[HSE06] wurtzite OZn (space group P63mc), vacancy on the Zn sublattice, charge -1, spin 1/2, about Cs symmetry, nucleus: Zn with 4 O at 1.96 to 1.98 Å, 4.82 Å from the atom with the most spin, mean of 2 alike (remark: the isotropic part lacks core polarization): principal ⁶⁷Zn hyperfine value (smallest in size) = -1.05 MHz, principal ⁶⁷Zn hyperfine value (middle in size) = -1.86 MHz, principal ⁶⁷Zn hyperfine value (largest in size) = -2.04 MHz